First-principles data

EAM (force field) gives TiCuAl in Imma an isotropic shear modulus μ (Hill approximation) of 29.94 GPa, a Hill-averaged Young's modulus of 80.95 GPa, a Poisson's ratio (Voigt–Reuss–Hill average) of 0.352, a polycrystalline P-wave velocity of 5.100 km s⁻¹, a transverse elastic wave velocity in the polycrystal of 2.438 km s⁻¹ and a θ$_{D}$^el of 329.5 K.